DFT results

r2SCAN run on Mg3Si4O11 in Pmma finished: volume = 11.8 Å³/atom
HSE06 run on TlLaW2O8 in P2, No. 3 finished: calculated least direct gap = 3.35 eV, calculated band gap with spin-orbit coupling = 3.29 eV
r²SCAN+rVV10 run on CaMgS2 (01-12) surface in P3m1, No. 156 finished: surface energy = 0.71 J/m2
r²SCAN+rVV10 run on CaMgAsI in R-3m finished: bulk modulus = 27 GPa